Computed values

compound & symmetry & system & method & remark & result \\
\hline
Zr4GaC2 & Cmcm & Ta substituting for Zr (4-fold site), 1 in 24 & HSE06 hybrid DFT & - & density of states within about 0.4 eV of the Fermi level 0.372 states/eV per atom \\
TaW3S4Se4 & Pmm2 & neutral Se-on-S antisite (next to 1 Ta and 2 W), 24-atom cell & revTPSS & - & density of states within about 0.4 eV of the Fermi level 0.274 states/eV per atom \\
Ba$_5$Bi$_3$O & Fmmm & neutral barium vacancy defect (Vac$_{Ba}$) (12-fold site), 36 atoms/cell & DFT-LDA & - & density of states within about 0.4 eV of the Fermi level 0.238 states/eV per atom \\
YMnGe & Pnma & molybdenum substituting for manganese (Mo$_{Mn}$), 1 of 8 replaced & HSE06 hybrid DFT & - & density of states within about 0.4 eV of the Fermi level 0.442 states/eV per atom; spin polarisation near the Fermi level -1.01 %; net spin moment of the cell 3.746 μB; largest spin moment on one atom 4.098 μB \\
HfZrTaS$_6$ & - & arsenic substituting for sulfur (As$_{S}$) (next to 1 Hf and 2 Zr) in a sheet, 1 of 18 replaced & HSE06 hybrid DFT & doubtful & density of states within about 0.4 eV of the Fermi level 0.186 states/eV per atom \\
CrAl$_2$ & Cmcm & gallium substituting for aluminum (Ga$_{Al}$) (next to 8 Al and 6 Cr), 1 of 32 replaced & GGA-PBEsol & - & density of states within about 0.4 eV of the Fermi level 0.511 states/eV per atom; net spin moment of the cell 0.001 μB; largest spin moment on one atom 1.845 μB \\
CrMn$_2$Co & Fm$\bar{3}$m & nickel substituting for cobalt (Ni$_{Co}$), 1 of 8 replaced & GGA-PBEsol & doubtful & density of states within about 0.4 eV of the Fermi level 0.661 states/eV per atom; spin polarisation near the Fermi level 13.77 %; net spin moment of the cell 38.09 μB; largest spin moment on one atom 2.351 μB \\
SrLa$_5$Au$_6$ & C2/m & gallium substituting for gold (Ga$_{Au}$) (next to 6 Au, 6 La and 2 Sr), 1 of 18 replaced & WC & - & density of states within about 0.4 eV of the Fermi level 0.818 states/eV per atom \\